Calculated properties

Crystal, Space group, Theory, Density of states within about 0.4 eV of the Fermi energy [states/eV per atom]
rhombohedral TiNi₃Si₈, "R-3m, No. 166", optB88-vdW, 0.402